thermal atomic layer deposition of iridium on the Ir(111) surface from Ir(EtCp)(cod) followed by CH₃CH(CH₃)OH, doses: 10 Pa for 2 s then 100 Pa for 10 s, with 5 s purges, cod: 1,5-cyclooctadiene by a mean-field microkinetic model on rev-vdW-DF2 (worse than guessing on published processes) (remark: this model missed its lab check; the model has no sink for the precursor's carbon, so any that stays limits growth; no growth of Ir, with solid C favoured; that may be false, as this functional puts deposition too far uphill) => net Ir growth per cycle (100 °C) 0.00 atoms/nm², net Ir growth per cycle (200 °C) 0.00 atoms/nm², net Ir growth per cycle (300 °C) 0.00 atoms/nm², net Ir growth per cycle (400 °C) 0.00 atoms/nm²